With DFT-PBEsol, we obtain for the band of the O-H stretch of OH bonded to Mg and Si (one mode per cell) at the reacting site after the step O-SiMe3* + MgCp2 → O-Mg(C5H5)* + Si(C5H5)Me3 (earlier: SiMe3(NMe2) binds at O-H and loses NMe2 as HNMe2) on OH-terminated α-cristobalite SiO2(101) with 4.9 single Si-OH groups per nm² (cell area 1.6 nm²) (remark: not checked against measurements; the product may have lower forms) an infrared intensity per cell for polarization perpendicular to the surface of 41 km/mol.